| Crystal | Symmetry | System | Functional | Remark | Surface energy [J/m²] |
|---|---|---|---|---|---|
| CuSr2(010) surface | Pnma | 4.3 Å thick layer | r²SCAN | - | 0.5 |
| CuAgCaSi2(100) surface | I-4m2 | 6.2 Å thick layer | SCAN+rVV10 | doubtful: it includes the strain energy of another functional's geometry | 1.3 |